Calculations on a surface Hf atom (bonded to 6 O, and to N of the adsorbate; 1.7 Å below the adsorbate-free surface's top heavy atom) beside intact adsorbed NH on hydroxylated m-HfO2(-111) with terminal and bridging OH coverages of 2.3 and 2.3 nm⁻² (surface coverage 0.76 nm⁻²) with HSE06 ΔSCF on r2SCAN+rVV10 geometries (remark: its lab check passed, but had no case like this; less sure for a transition metal in a compound) yield a core-level Hf 4f7/2 binding-energy shift (relative to the substrate's own line) of -0.09 eV.
Calculations on a Hf atom (bonded to 4 N, and to O of the surface) of intact adsorbed Hf(NMe2)4 on OH/H-terminated Si0.5Ge0.5(100) (OH on Si and H on Ge of each dimer, alternating sides along the row) (surface coverage 0.82 nm⁻²) with HSE06 ΔSCF on r2SCAN+rVV10 geometries (remark: not checked against measurements; one random arrangement of the alloy; at best metastable, as a reacted form is lower; less sure, as electrons probably drifted into a level that the hole pulls down; less sure for a transition metal in a compound) yield a core-level Hf 4f7/2 binding-energy shift (relative to Hf bonded to 4 N in gaseous Hf(NMe2)4) of -0.10 eV.
With PBEsol ΔSCF on r2SCAN+rVV10 geometries, we obtain for a Hf atom (in C8H25HfN4; bonded to 4 N, and to 2 O of the surface) of reacted Hf(NMe2)4 (split into C6H18HfN3 (on O) and C2H7N (with H from the slab, with no bond to the surface)) on AlN(10-10), with one OH on each top Al and one H on each top N (coverage 1.08 per nm²) (remark: not checked against measurements; the surface is metastable, as it has a lower form; other products may be lower; less sure for a transition metal in a compound) a core-level Hf 4f7/2 binding-energy shift (relative to Hf bonded to 4 N in gaseous Hf(NMe2)4) of -0.67 eV.
With PBEsol ΔSCF on r2SCAN+rVV10 geometries, we obtain for a Hf atom (bonded to H and 4 Cl) of intact adsorbed HfCl4 on β-Si3N4(0001) with 6.0 Si-H and 6.0 NH per nm² (coverage 0.67 per nm²) (remark: not checked against measurements; less sure, as electrons probably drifted into a level that the hole pulls down; less sure for a transition metal in a compound) a core-level Hf 4f7/2 binding-energy shift (relative to Hf bonded to 4 Cl in gaseous HfCl4) of -1.66 eV.
With RPBE ΔSCF on r2SCAN+rVV10 geometries, we obtain for a Hf atom (bonded to 4 O, and to 2 Cu of the surface) of intact adsorbed Hf(OtBu)4 on pristine Cu(111) (surface coverage 0.67 nm⁻²) (remark: not checked against measurements; less sure for a transition metal in a compound) a core-level Hf 4f7/2 binding-energy shift (relative to Hf bonded to 4 O in gaseous Hf(OtBu)4, after adding the adsorbate-free surface's work function) of -0.34 eV.
With RPBE ΔSCF on r2SCAN+rVV10 geometries, we obtain for a Hf atom (bonded to 4 O, and to Ru of the surface) of intact adsorbed Hf(OEt)4 on bare Ru(0001) (coverage 0.63 per nm²) (remark: not checked against measurements; less sure for a transition metal in a compound) a core-level Hf 4f7/2 binding-energy shift (relative to Hf bonded to 4 O in gaseous Hf(OEt)4, after adding the adsorbate-free surface's work function) of -1.07 eV.
Calculations on a Hf atom (bonded to 10 C and 2 Cl, and to O of the surface) of intact adsorbed HfCp2Cl2 on dried amorphous SiO2 surface with strained, exposed Si and a free OH density of 1.4 nm⁻² (surface coverage 0.69 nm⁻²) with r2SCAN ΔSCF on r2SCAN+rVV10 geometries (remark: not checked against measurements; one small patch, and a learned potential made the glass; the surface is metastable, as it has a lower form; less sure for a transition metal in a compound) yield a core-level Hf 4f7/2 binding-energy shift (relative to Hf bonded to 2 Cl and 10 C in gaseous HfCp2Cl2) of 0.87 eV, an initial-state part of the Hf 4f7/2 shift (relative to Hf bonded to 2 Cl and 10 C in gaseous HfCp2Cl2) of 1.59 eV and a final-state (screening) part of the Hf 4f7/2 shift (relative to Hf bonded to 2 Cl and 10 C in gaseous HfCp2Cl2) of -0.72 eV.
With r2SCAN ΔSCF on r2SCAN+rVV10 geometries, we obtain for a Hf atom (bonded to 4 F, and to 2 N of the surface) of intact adsorbed HfF4 on amorphous Si2N2O with 1.7 NH2, 3.4 OH and 3.4 NH per nm² (coverage 0.85 per nm²) (remark: not checked against measurements; one small patch, and a learned potential made the glass; the surface is metastable, as it has a lower form; less sure for a transition metal in a compound) a core-level Hf 4f7/2 binding-energy shift (relative to Hf bonded to 4 F in gaseous HfF4) of -2.93 eV, an initial-state part of the Hf 4f7/2 shift (relative to Hf bonded to 4 F in gaseous HfF4) of -1.52 eV and a final-state (screening) part of the Hf 4f7/2 shift (relative to Hf bonded to 4 F in gaseous HfF4) of -1.41 eV.